Calculated properties

SevenNet-l3i5 (machine-learned potential) run on Mg2Cd3AuCu2 [C222] finished: incompressibility = 77 GPa
optPBE-vdW run on Rh2B [Pnnm], at 4 GPa finished: density of electronic states g(E) within roughly 0.2 eV on either side of the Fermi level = 0.934 states/eV per atom